Simulation summary

| Crystal | Functional | Remark | Result |
|---|---|---|---|
| the gas-phase protolysis TaI5 + HCOOH → Ta(HCOO)I4 + HI | ωB97X-D3(BJ) | - | distance between the newly bonded Ta and O atoms in the first product 2.18 Å; first-product Mayer bond order for the newly created Ta–O bond 1.14; charge on Ta in the first product from Hirshfeld population analysis 0.45 e; r(H–I) for the bond formed in the second product 1.61 Å; H–I Mayer bond order in the second product (new bond) 0.99 |
| gas-phase reaction Zn(NEtMe)2 + H2O → Zn(NEtMe)(OH) + HNEtMe | ωB97M-V//PBE0-D3(BJ) | not checked against measurements; the saddle lies below the separated products; the reactants first form a complex; the barrier from the reactants' complex may be much higher | enthalpy of activation, ΔH‡, at T = 298 K for a single step, with separated reactants as the zero of enthalpy -26.2 kJ mol⁻¹; apparent Gibbs free energy barrier of the single step at 298 K and 1 bar, relative to infinitely separated reactants 21 kJ mol⁻¹; apparent Gibbs free energy barrier of the single step at 500 K and 1 bar, relative to infinitely separated reactants 52 kJ mol⁻¹; apparent Gibbs free energy barrier of the single step at 700 K and 1 bar, relative to infinitely separated reactants 84 kJ mol⁻¹ |